First-principles data

Task: estimate the DFT (r2SCAN) result for β-molybdenum monoboride (Cmcm).
Answer: density 8.60 g/cm³, energy above competing phases 11 meV/atom, cohesive energy 6.41 eV/atom and states at Fermi level 0.44 per eV per atom
As measured, MoB (Cmcm) has a density of 8.4 g/cm³ (β).

Task: estimate the r2SCAN+rVV10 result for ordered Mg0.5Hg0.5Se0.5S0.5 (P3m1).
Answer: density 5.41 g/cm³, energy above competing phases 133 meV/atom and cohesive energy 2.93 eV/atom

Task: estimate the r2SCAN+rVV10 result for SmNi2Sb2 (P4/nmm).
Answer: density 8.83 g/cm³, energy above competing phases 20 meV/atom and states at Fermi level 0.39 per eV per atom

Task: estimate the rev-vdW-DF2 result for antifluorite dimagnesium silicide.
Answer: density 2.00 g/cm³ and energy above competing phases -53 meV/atom
Experimentally, it has a density of 1.95 g/cm³ (fluorite, calculated from lattice constant).

Task: estimate the DFT (PBEsol) result for W2B (I4/m).
Answer: density 17.26 g/cm³, energy above competing phases -14 meV/atom and states at Fermi level 0.59 per eV per atom
In the lab, W2B (tetragonal, I4/mcm) shows a density of 17.09 g/cm³ (theoretical (X-ray) density).

Q: What does r2SCAN+rVV10 give for Nb3B2 (P4/mbm)?
A: The density is 7.90 g/cm³, the energy above competing phases is -34 meV/atom, the cohesive energy is 7.31 eV/atom and the states at Fermi level is 0.27 per eV per atom.
Measurements on it find a density of 7.99 g/cm³ (D5a, tetragonal, calculated from lattice constants, X-ray).

Task: estimate the DFT (r2SCAN) result for Zr3Sn7O20 (Cmmm).
Answer: density 6.37 g/cm³, energy above competing phases 42 meV/atom and cohesive energy 5.58 eV/atom

Q: What does DFT (r2SCAN) give for Ag2CdGeTe2Se2 (C2)?
A: The density is 5.79 g/cm³, the energy above competing phases is 22 meV/atom and the cohesive energy is 2.82 eV/atom.

Task: estimate the DFT (r2SCAN) result for ZnInPS (R3m).
Answer: density 4.40 g/cm³, energy above competing phases 67 meV/atom and cohesive energy 3.17 eV/atom

Task: estimate the DFT (r2SCAN) result for BaLaGaO4 (P212121).
Answer: density 6.34 g/cm³, energy above competing phases -18 meV/atom and cohesive energy 5.85 eV/atom

Task: estimate the DFT (r2SCAN) result for ZnGaPS (R3m).
Answer: density 4.12 g/cm³, energy above competing phases 25 meV/atom and cohesive energy 3.39 eV/atom

Task: estimate the DFT (r2SCAN) result for Rb2SiAs2 (Ibam).
Answer: density 3.57 g/cm³, energy above competing phases -96 meV/atom and cohesive energy 2.96 eV/atom